With r²SCAN, we obtain for Y2S2Te (space group P-3m1) a direction-averaged hole mass mh (harmonic mean) of 0.410 m_e, a Voigt–Reuss–Hill shear modulus of 25.66 GPa, a Hill-averaged Young's modulus of 68.12 GPa, a C11 of 95.83 GPa and a C12 of 57.37 GPa.
With r²SCAN, we obtain for lithium gallium sulfide (LiGaS2) (space group Amm2, orthorhombic) (remark: doubtful) a direction-averaged hole mass mh (harmonic mean) of 1.577 m_e.
Calculations on Mg3SSe2 (space group P3m1, trigonal) with r²SCAN yield a direction-averaged hole mass mh (harmonic mean) of 0.803 m_e.
Calculations on C5H7Cl2N5 (space group Pnma, orthorhombic) with r²SCAN+D3(BJ) yield a direction-averaged hole mass mh (harmonic mean) of 1.794 m_e.
Calculations on C7H8N4Te (space group P21, monoclinic) with rMGGAC yield a direction-averaged hole mass mh (harmonic mean) of 4.581 m_e.
With HLE16, we obtain for PbHg3S2Se2 (space group Fmm2, orthorhombic) a direction-averaged hole mass mh (harmonic mean) of 1.443 m_e.
Calculations on SnHgZn2S4 (space group I-42m, tetragonal) (-3% biaxial strain in the (001) plane) with WC yield a direction-averaged hole mass mh (harmonic mean) of 1.202 m_e.
With rVV10, we obtain for C13H17F2N5O2Pt (space group P-1, triclinic) (remark: doubtful) a direction-averaged hole mass mh (harmonic mean) of 0.934 m_e.
Calculations on monoclinic tungstic oxide (space group P21/c, monoclinic) (+1.5% shear strain between [010] and [001]) with HISS yield a direction-averaged hole mass mh (harmonic mean) of 1.494 m_e.
With rVV10, we obtain for C7H5NO5 (space group P-1, triclinic) (+1.6% biaxial strain in the (100) plane, other dimensions held) a direction-averaged hole mass mh (harmonic mean) of 3.016 m_e, an E_strain of 0.657 meV atom⁻¹ and an average in-plane stress (tensile positive) of 0.631 GPa.
With MS-PBEl, we obtain for SnPb5S2Se4 (space group C2/m) (remark: doubtful: the gap is so narrow that the bands may be inverted) a direction-averaged hole mass mh (harmonic mean) of 0.109 m_e.
Calculations on tetragonal calcium titanium oxide with vdW-DF-C09 (remark: doubtful) yield a direction-averaged hole mass mh (harmonic mean) of 1.911 m_e.
Calculations on scheelite-type YVO4 (space group I41/a) with GGA-PBEsol yield a direction-averaged hole mass mh (harmonic mean) of 2.088 m_e.
Calculations on BaSr2Bi2O6 (space group I4/mmm) with r²SCAN+D3(BJ)-ATM yield a direction-averaged hole mass mh (harmonic mean) of 0.284 m_e.
Calculations on NaLiHfTeO6 (space group R3) with r²SCAN (remark: doubtful) yield a direction-averaged hole mass mh (harmonic mean) of 4.376 m_e.
Calculations on sodium manganese(III) oxide (NaMnO2) (space group P2/c, monoclinic) with GGA-PBEsol (remark: doubtful) yield a direction-averaged hole mass mh (harmonic mean) of 0.836 m_e.
Calculations on In2O3 (space group Pbcn) (+3.6% shear strain between [001] and [010]) with GGA-PBEsol (remark: doubtful: two programs disagree under PBEsol) yield a direction-averaged hole mass mh (harmonic mean) of 2.332 m_e.
Calculations on C2HgN2S2 (space group C2/m, monoclinic) with rev-vdW-DF2 yield a direction-averaged hole mass mh (harmonic mean) of 1.073 m_e.
With SG4, we obtain for Hf3S5Te (space group P31m, trigonal) a direction-averaged hole mass mh (harmonic mean) of 0.356 m_e.
Calculations on Cd3GeS3Te (space group Amm2, orthorhombic) with OFR2 yield a direction-averaged hole mass mh (harmonic mean) of 0.681 m_e and a median optical transition energy of 4.049 eV.
Calculations on KAg2PCl6 (space group R3, rhombohedral) with GGA-PBEsol yield a direction-averaged hole mass mh (harmonic mean) of 2.174 m_e.
With rVV10, we obtain for C3H9ClPb (space group P21/m, monoclinic) (at 4 GPa) (remark: doubtful) a direction-averaged hole mass mh (harmonic mean) of 1.787 m_e.
Calculations on PbHgS2 (space group P3m1, trigonal) (at 2 GPa) with DFT-LDA yield a direction-averaged hole mass mh (harmonic mean) of 0.632 m_e.
Calculations on Pb4GeSe2Te3 (space group I4mm, tetragonal) with r²SCAN yield a direction-averaged hole mass mh (harmonic mean) of 0.247 m_e.
With vdW-DF-C09, we obtain for Ba2PbTiO6 (space group Fm-3m) a direction-averaged hole mass mh (harmonic mean) of 1.203 m_e.
With SCAN+rVV10, we obtain for carbon diselenide (CSe2) (space group Pbcn, orthorhombic) a direction-averaged hole mass mh (harmonic mean) of 0.953 m_e.
Calculations on CdMnS2 (space group Cm, monoclinic) with DFT-LDA (remark: doubtful) yield a direction-averaged hole mass mh (harmonic mean) of 0.859 m_e.
Calculations on C2I4O2Pt2 (space group C2/c) (-0.75% biaxial strain in the (001) plane) with HSE06+D3(BJ) (remark: doubtful) yield a direction-averaged hole mass mh (harmonic mean) of 1.839 m_e.
With HSE06+D3, we obtain for C28H12F4N4O2S2 (space group P-1, triclinic) (at 1 GPa) (remark: doubtful) a direction-averaged hole mass mh (harmonic mean) of 1.637 m_e.
Calculations on O1-nickel(IV) oxide (+3.38% shear strain between [11-20] and [1-100]) with DFT-LDA (remark: doubtful) yield a direction-averaged hole mass mh (harmonic mean) of 2.627 m_e.
With r²SCAN, we obtain for double perovskite Sr2YSbO6 (at 8 GPa) (remark: doubtful) a direction-averaged hole mass mh (harmonic mean) of 5.957 m_e.
Calculations on MgHg2ZnTe4 (space group P-4m2, tetragonal) (+1% uniaxial strain along [001], other dimensions held) with GGA-PBEsol (remark: doubtful: the gap is so narrow that the bands may be inverted) yield a direction-averaged hole mass mh (harmonic mean) of 0.079 m_e.